Mn₂Pd₆Ag (#12) by PBEsol (remark: not the ground state) => net magnetic moment 1.04 μB per atom
TaMo₆(0001) surface (#166), film thickness 19.1 Å by PET-MAD-S 1.6 (machine-learned potential) => surface energy 3.35 J/m²